[an optimally tuned hybrid (PBE-based)] marcasite-type ruthenium diantimonide (Pnnm, #58): tuned percentage of short-range HF exchange = 16.2 %, WF spread Ω for the orbital used to tune the hybrid = 5.95 Å²
[r2SCAN] half-Heusler ScPdSb, elements: metals (remark: another defect is cheaper): minimum anti-site pair energy = 5.82 eV
[r2SCAN] Zr3SnO (Cmcm, #63): atomic volume = 18 Å³ per atom
[r2SCAN+D4] Ti2Nb4N3Cl5F (P-1): incompressibility = 46 GPa
[HSE06] In2Si2O5 (Ibam, #72): calculated minimum vertical gap between the valence and conduction bands = 2.81 eV
[r2SCAN+U+rVV10] Mn(TeO4)(TeO3) (P-3, #147), (0001) surface: semilocal ionization energy = 5.13 eV, semilocal EA = 3.46 eV
[r2SCAN] Sc3Hf2N5 (I4/mmm, #139): shear elastic modulus = 187 GPa, Young's modulus (Y) = 447 GPa
[r2SCAN] Ir7Si4 (R-3m, #166): shear elastic modulus = 90 GPa, Young's modulus (Y) = 244 GPa
[HSE06] Ba2HoGaSe5 (P-1, #2): density ρ = 5.62 g cm⁻³, energy relative to the most stable decomposition products = 1 meV/atom
[r2SCAN+U] FeAl10Mo9O30 (P1, #1): E_form = -2.6 eV atom⁻¹
[r2SCAN] CuTcO4 (C2/m, #12): density ρ = 4.67 g cm⁻³, energy relative to the most stable decomposition products = 24 meV/atom, cohesive energy E_c = 4.85 eV atom⁻¹
[r2SCAN] LaFeGe2O7 (C2): largest atomic magnetic moment = 3.88 μB, magnetisation μ_0M = 0.00 T, ferromagnetic stabilization energy relative to the lowest competing magnetic order = -69 meV per magnetic atom